Calculated properties

Formula, Symmetry, System, Functional, Substitution energy E_sub [eV]
NbRh2Pd, P4/mmm, "Zn substituting for Pd, 1 in 8", PET-MAD-S 1.6 (machine-learned potential), 0.02